Computed values

In the lab, Mg0.5Zn0.5O (alloy) shows a band gap of 4.5 eV (film). GW (G0W0@PBE) predicts that ordered Mg0.5Zn0.5O (space group P-4m2) (under biaxial strain of +1.5% in the (001) plane, other dimensions fixed) has a calculated E_gap of 3.4 eV.